DFT-PBEsol run on Ge2Si11C (Imm2, No. 44), +2.4% biaxial strain in the (100) plane, other dimensions held finished: average DOS within approximately ±0.4 eV of the Fermi level = 0.080 states/eV per atom, strain energy E_s = 15.13 meV atom⁻¹, average of the two in-plane principal stresses (tension taken as positive) = 5.145 GPa
DFT (r2SCAN) run on Zr2MnIr2CuAl2 (Fmm2) finished: average DOS within approximately ±0.4 eV of the Fermi level = 0.419 states/eV per atom, relative energy taking the P-4m2 atomic ordering with 100% unlike-species pairs as zero = 52.79 meV atom⁻¹
optPBE-vdW run on In5GaN5As (Cm, No. 8), -2% biaxial strain in the (001) plane finished: average DOS within approximately ±0.4 eV of the Fermi level = 0.077 states/eV per atom
vdW-DF-C09 run on anticotunnite dimagnesium silicide, -1.6% uniaxial strain along [001] finished: average DOS within approximately ±0.4 eV of the Fermi level = 0.205 states/eV per atom
DFT-PBEsol run on Hf5Ge3 (P63/mcm), -0.5% biaxial strain in the (0001) plane finished: average DOS within approximately ±0.4 eV of the Fermi level = 0.494 states/eV per atom, strain energy E_s = 1.161 meV atom⁻¹, average of the two in-plane principal stresses (tension taken as positive) = -1.858 GPa
DFT (r2SCAN) run on Cu2CdGeS2Te2 (Ama2, No. 40) finished: average DOS within approximately ±0.4 eV of the Fermi level = 0.104 states/eV per atom, total-energy difference E − E(ordered Fmm2) = 28.59 meV atom⁻¹
DFT (r2SCAN) run on TaV3Ir2Co4 (Pmn2_1, No. 31) finished: average DOS within approximately ±0.4 eV of the Fermi level = 0.898 states/eV per atom
rMS-RPBEl run on Au6InSn (Cmmm, No. 65) finished: average DOS within approximately ±0.4 eV of the Fermi level = 0.345 states/eV per atom
AM05 run on Cu4Ag2Al9 (C2/m, No. 12) finished: average DOS within approximately ±0.4 eV of the Fermi level = 0.320 states/eV per atom
DFT (LDA) run on Sb2AsTe (C2/m, No. 12), +4.5% shear strain between [010] and [100] finished: average DOS within approximately ±0.4 eV of the Fermi level = 0.572 states/eV per atom
optPBE-vdW run on Ta4MoRuC2N4 (Cm, No. 8), +1.5% biaxial strain in the (001) plane, other dimensions held finished: average DOS within approximately ±0.4 eV of the Fermi level = 0.451 states/eV per atom, strain energy E_s = 8.372 meV atom⁻¹, average of the two in-plane principal stresses (tension taken as positive) = 7.700 GPa
r2SCAN+rVV10 run on NbInF3 (Pm-3m, No. 221) (remark: doubtful: a missing or small moment may come from starting with too little spin, or none) finished: average DOS within approximately ±0.4 eV of the Fermi level = 1.124 states/eV per atom
DFT (r2SCAN) run on Rh3Ni3Ru2Al8 (P4/mmm) finished: average DOS within approximately ±0.4 eV of the Fermi level = 0.327 states/eV per atom, isotropic shear modulus μ (Hill approximation) = 105.6 GPa, VRH-averaged elastic modulus E = 269.8 GPa, C11 = 357.9 GPa, C12 = 100.2 GPa, C13 = 145.0 GPa
rVV10 run on ZrTi3Se8 (R-3m, No. 166) finished: average DOS within approximately ±0.4 eV of the Fermi level = 0.311 states/eV per atom, isotropic shear modulus μ (Hill approximation) = 13.67 GPa, VRH-averaged elastic modulus E = 36.23 GPa, C11 = 99.16 GPa, C12 = 24.67 GPa, C13 = 13.72 GPa
PBEsol+SOC run on V2Se3Te (P-6m2) finished: average DOS within approximately ±0.4 eV of the Fermi level = 0.564 states/eV per atom, maximum local spin moment = 0.906 μB, maximum on-site orbital magnetic moment (absolute value) = 0.019 μB
DFT-PBEsol run on HfNbCS (P6_3mc, No. 186) finished: average DOS within approximately ±0.4 eV of the Fermi level = 0.351 states/eV per atom, total-energy difference E − E(ordered P-6m2) = -0.343 meV atom⁻¹